Computed values

With DFT (LDA), we obtain for Ti2MoNi (P4/mmm) a density of states within about 0.2 eV of the Fermi level of 0.945 states/eV per atom. Calculations on the (001) surface of In2VO5 (Cmcm) (15.4 Å film) with DFT-PBEsol yield a density of states within about 0.2 eV of the Fermi level of 0.214 states/eV per atom, a spin polarisation near the Fermi level of 91.66 % and a largest spin moment on one atom of 1.050 μB.